Simulation summary

formula; symmetry; system; theory; shortest bond length from Fe to its first coordination sphere [Å]; maximum first-shell bond length around iron [Å]
monoclinic Ni4Pt2FeMn; C2/m; -; PBE; 2.607; 2.658
monoclinic Co3Pd3FeMn; P2/m; -; PBEsol; 2.595; 2.625
monoclinic Co4Fe3Mn; Cm; -; PBEsol; 2.396; 2.441
MnFeGa2F10; C2/m; -; PBE; 1.919; 1.919
monoclinic CuCoFe2; P2/m; -; PBE; 2.524; 2.547
MnFeAs; P-62m; +1.5% biaxial strain in the (10-10) plane, other dimensions held; PBE; 2.374; 2.420
ferberite (WFeO4); P2/c; -; PBEsol; 2.045; 2.065
CuFeV2O7; C2; -; PBEsol; 1.934; 2.041